DFT results

* monoclinic hafnium oxide, C-Ta pair (C_{O}–Ta_{Hf}), defect charge +2, O site with CN = 3, C1 point symmetry: HSE06 at r2SCAN's lattice bond length C-O (at the defect) 1.430 Å